Calculations on HfZrO4 (Cmmm) (+2% uniaxial strain along [100]) with WC yield an energy relative to the unstrained cell of 5.883 meV/atom and a uniaxial stress, positive in tension of 7.383 GPa.

Calculations on PdCrO2 (C2/m) (+3% uniaxial strain along [010]) with MACE-MPA-0 (machine-learned potential) yield an energy relative to the unstrained cell of 5.686 meV/atom and a uniaxial stress, positive in tension of 5.106 GPa.